pristine molybdenum (110) substrate, W atom (in ClW; bonded to Cl, and to 4 Mo of the surface) of reacted WCl5 (split into ClW (on Mo) and 4 × Cl (on Mo)), coverage 0.89 per nm² by r²SCAN ΔSCF on r²SCAN+rVV10 geometries (remark: not checked against measurements; other products may be lower; less sure for a transition metal in a compound) → EB(W 4f7/2) + Φ(adsorbate-free surface) − EB(W 4f7/2 of W bonded to 6 F in gas-phase WF₆) -10.29 eV, W 4f7/2 BE shift due to initial-state effects, relative to W with bonds to 6 F in WF₆ vapor, with the adsorbate-free surface's WF added -5.98 eV, final-state (FS) term of the W 4f7/2 CLS (ref. W bound to 6 F in WF₆ gas, adsorbate-free surface WF added) -4.31 eV